At the optB88-vdW level, gamma-indium(II) selenide (remark: doubtful: it includes the strain energy of another functional's geometry) shows an energy relative to the P63/mmc structure of -1.61 meV/atom.